According to DFT (LDA), CuAu-type In0.5Ga0.5As (+2% uniaxial strain parallel to [001]) has a theoretical band gap of 0.00 eV. When In0.5Ga0.5As (alloy, F-43m) is measured, the band gap is 0.72 eV (polycrystal, 300 K, direct, n = 5e16 to 2.5e18 cm-3, photoconductivity).